DFT results

EuMg$_{2}$Ge$_{2}$ in P4/mmm was studied in DFT (r2SCAN), where its formation energy equals -0.5 eV/atom. Within DFT (PBE), Ta2Ir5Cu in P4/mmm is found to have a magnetic moment of 0.0 μB/atom. Within DFT (r2SCAN), Y2Th5O13 in P1 is found to have a formation energy of -4.1 eV/atom. Within r²SCAN+U, MnNb$_{2}$O$_{7}$ in C2/c is found to have a formation energy of -2.6 eV/atom.